{"compound": "C2Cr3HfN2", "space_group": "C2/m, no. 12", "method": "PET-OMat-S (machine-learned potential)", "shear modulus (Hill average) [GPa]": 127.9, "Young's modulus (Hill average) [GPa]": 319.4, "Poisson's ratio (Hill average)": 0.249, "longitudinal speed of sound in a polycrystal [km/s]": 6.738, "transverse speed of sound in a polycrystal [km/s]": 3.897, "elastic Debye temperature [K]": 607.5}
{"compound": "Au5InPd6", "space_group": "P2/m, no. 10", "method": "PBEsol", "shear modulus (Hill average) [GPa]": 44.11, "Young's modulus (Hill average) [GPa]": 122.3, "Poisson's ratio (Hill average)": 0.387, "longitudinal speed of sound in a polycrystal [km/s]": 3.977, "transverse speed of sound in a polycrystal [km/s]": 1.709, "elastic Debye temperature [K]": 228.5}